Computed values

Compound & Space group & Case & Method & Remark & Result & experiment \\
\hline
monoclinic RhAg$_2$Cu$_2$Al$_5$ & Cm, monoclinic & - & DFT (LDA) & - & D(E) averaged from about 0.2 eV below to about 0.2 eV above E$_F$ 0.284 states/eV per atom & - \\
phi-AgIn$_2$ & - & - & WC & - & D(E) averaged from about 0.2 eV below to about 0.2 eV above E$_F$ 0.409 states/eV per atom & - \\
UPdZn4 & F-43m & - & PBEsol+SOC & - & D(E) averaged from about 0.2 eV below to about 0.2 eV above E$_F$ 1.405 states/eV per atom; largest local spin magnetic moment μ$_{spin}$ 2.076 μB; maximum on-site orbital magnetic moment (absolute value) 2.704 μB & - \\
Mn4N & Pm-3m & +3% biaxial strain in the (110) plane & DFT (PBEsol) & doubtful: the run may have ended in a false, metastable or unconverged electronic or spin state & D(E) averaged from about 0.2 eV below to about 0.2 eV above E$_F$ 1.016 states/eV per atom; spin polarisation near the Fermi level 54.68 %; largest local spin magnetic moment μ$_{spin}$ 3.241 μB; magnetocrystalline anisotropy energy E$_{MCA}$ (positive favors an easy axis) 0.018 meV/atom; MCA energy density (+ easy axis, − easy plane) 0.276 MJ/m³; μ$_{orb}$ of the most magnetic element 0.025 μB & Mn4N (Pm-3m): magnetic anisotropy constant 0.088 MJ/m³ (uniaxial Ku, epitaxial (100) film on MgO(001), c/a 0.99, sputtered film); unstrained Mn4N (Pm-3m): ordered moment 3.9 μB (for Mn, corner site, neutron diffraction) \\
monoclinic Ni$_2$Cu$_3$Pt$_3$Al$_2$ & Pm, monoclinic & - & TM & - & D(E) averaged from about 0.2 eV below to about 0.2 eV above E$_F$ 0.667 states/eV per atom; spin polarisation near the Fermi level -34.48 %; largest local spin magnetic moment μ$_{spin}$ 0.618 μB & - \\
hexagonal Ta$_4$AuC$_2$P & P$\bar{6}$m2, hexagonal & - & optB88-vdW & - & D(E) averaged from about 0.2 eV below to about 0.2 eV above E$_F$ 0.400 states/eV per atom & - \\
tetragonal Co$_2$Pt$_4$AuCu & P4mm, tetragonal & - & OFR2 & - & D(E) averaged from about 0.2 eV below to about 0.2 eV above E$_F$ 0.826 states/eV per atom; spin polarisation near the Fermi level -46.48 %; largest local spin magnetic moment μ$_{spin}$ 1.982 μB & - \\
orthorhombic W$_2$Co$_3$Ag$_3$ & Amm2, orthorhombic & shear strain of +2.25% between the [100] and [001] directions & DFT (PBEsol) & - & D(E) averaged from about 0.2 eV below to about 0.2 eV above E$_F$ 1.024 states/eV per atom; ΔE vs. the undeformed cell 1.209 meV/atom; shearing stress (τ) 1.194 GPa & - \\
tetragonal Fe$_4$RhPd$_3$ & P4/mmm, tetragonal & - & hybrid DFT (HSE06) & - & D(E) averaged from about 0.2 eV below to about 0.2 eV above E$_F$ 0.378 states/eV per atom; spin polarisation near the Fermi level -51.09 %; largest local spin magnetic moment μ$_{spin}$ 3.604 μB & - \\
Pt2NiCuAl6 & P3m1 & on the lattice of Pt2NiAgAl6 & hybrid DFT (HSE06) & - & D(E) averaged from about 0.2 eV below to about 0.2 eV above E$_F$ 0.167 states/eV per atom & - \\
Cr7Pb & I4/mmm & on the lattice of Cr7Ga & DFT (PBEsol) & doubtful & D(E) averaged from about 0.2 eV below to about 0.2 eV above E$_F$ 0.757 states/eV per atom; spin polarisation near the Fermi level -7.60 %; G$_{Hill}$ 109.7 GPa; modulus of elasticity (Hill average) 291.2 GPa; elastic stiffness constant C$_{11}$ 452.8 GPa; elastic stiffness constant C$_{12}$ 205.2 GPa & - \\
hexagonal Ti$_4$AlGeC$_2$ & P$\bar{6}$m2, hexagonal & - & SCAN & - & D(E) averaged from about 0.2 eV below to about 0.2 eV above E$_F$ 0.371 states/eV per atom & - \\